Computed values

r2SCAN, of the electrons alone gives HgO2 (Pbca) an optical birefringence of 0.611 and an index of refraction of 2.279. r2SCAN, of the electrons alone, at long wavelengths predicts that Ac2AsO4N3 (P-1) has an optical birefringence of 0.160 and an index of refraction of 1.813.